crystal & space group & case & method & remark & result \\
\hline
KPbBiTeO$_{6}$ & R3 & - & DFT-r2SCAN & - & ΔE$_{f}$ -1.33 eV atom⁻¹ \\
Sc$_{2}$Ni$_{9}$Ir & P$\bar{6}$m2 & - & DFT-r2SCAN & - & rigidity modulus 83 GPa; E-modulus 217 GPa \\
Zr$_{2}$Mn$_{2}$FeAl(0 1 1) surface & Cmcm & - & DFT-r2SCAN & - & vacuum work function 3.48 eV \\
Pb$_{15}$RhS$_{32}$ & P1 & - & DFT-HSE06 & - & calculated band gap E$_{g}$ 0.17 eV \\
La$_{4}$As$_{3}$H$_{3}$ & I$\bar{4}$3d & - & r2SCAN+rVV10 & - & net spin moment 0.00 Bohr magnetons per atom \\
Zr$_{3}$Ge$_{2}$O$_{10}$ & I4$_{1}$/a & - & DFT-r2SCAN & - & cell volume per atom 10.7 Å^3/atom \\
KBaTi$_{4}$Si$_{8}$O$_{24}$ & C2/m & neutral O vacancy defect, O-rich conditions & DFT-r2SCAN & - & formation energy E$_{f}$ 4.26 eV \\
Mg3W2O10 & P42/mnm & - & r2SCAN+U & - & calculated smallest valence-to-conduction band separation at the same k-point 0.94 eV \\
Ni$_{4}$Zn$_{3}$Te & P4/nmm & - & DFT-r2SCAN & - & rigidity modulus 32 GPa; E-modulus 79 GPa \\
Ba$_{2}$Pt$_{2}$O$_{5}$(0 1 1) surface & P2$_{1}$/m & - & the study of adsorption in HSE06+D4 (starting from r2SCAN+U's structures) & - & ΔE$_{ads}$(CO) at the HSE06-D4 level -2.00 eV; ΔE$_{ads}$(H$_{2}$O) at the HSE06-D4 level -1.03 eV; CO adsorption energy minus H$_{2}$O adsorption energy using HSE06 with Grimme's D4 dispersion correction -0.97 eV \\
Li$_{3}$Ba$_{3}$Lu$_{2}$BiO$_{9}$ & C222$_{1}$ & - & DFT-r2SCAN & - & bulk elastic modulus 98 GPa \\
Zr$_{3}$Pt$_{2}$N$_{2}$ & R$\bar{3}$m & - & DFT-r2SCAN & - & crystallographic density D$_{x}$ 10.89 g cm⁻³; cohesive energy 6.76 eV atom⁻¹; DOS at the Fermi level 0.296 per eV per atom \\
PbLa2S4 & I-42d & - & r2SCAN+rVV10 & - & net spin moment 0.00 Bohr magnetons per atom \\
SmCuAl$_{3}$ & P4/nmm & - & DFT-r2SCAN & 4f levels left out & calculated band gap E$_{g}$ 0.00 eV \\
Mg2Si & Pnma & (100) surface & RPBE & - & E$_{ad}$ of N using RPBE 0.04 eV \\
HfAs$_{2}$ & Pnnm & interstitial H atom & DFT-r2SCAN & in a cell of 48 atoms & E$_{bind}$ (single H interstitial) -0.79 eV; ΔV$_{rel}$(H_i) 2.6 Å³ \\
Sc$_{7}$In$_{3}$S$_{12}$ & P2$_{1}$/m & - & r2SCAN+rVV10 & - & cell volume per atom 22.2 Å^3/atom \\
Pt$_{3}$GaGe$_{5}$ & Pmn2$_{1}$ & - & DFT-r2SCAN & - & calculated band gap E$_{g}$ 0.00 eV \\
Cu$_{7}$NiO$_{4}$(11$\bar{2}$0) surface & R$\bar{3}$m & - & DFT-r2SCAN & - & surface energy per unit area 0.92 J m⁻² \\
Ga5Pu3O12 & Ia-3d & - & DFT-r2SCAN & the magnetic order is undecided & maximum atomic magnetic moment μ$_{max}$ 4.45 μ_B; net magnetization 0.24 T; energy change from FM to the most stable non-FM ordering -132 meV per magnetic atom \\
LiGaSe2 & Pna21 & (010) surface & DFT-r2SCAN & - & ionization potential (IP) 6.31 eV \\
FeGe$_{16}$Si$_{6}$O$_{44}$(PO$_{4}$) & P1 & - & DFT-r2SCAN & - & ΔE$_{f}$ -2.08 eV atom⁻¹ \\
CuIn$_{2}$Al$_{2}$F$_{15}$(1 1 $\bar{2}$) surface & P$\bar{1}$ & - & HSE06, as a correction to r2SCAN+rVV10 & - & IP_HSE06 12.07 eV; EA (HSE06, most stable surface) 8.33 eV \\
ilmenite-type ZnGeO$_{3}$ & - & - & DFT-r2SCAN & - & ε$_{elec}$ from r2SCAN 4.01 \\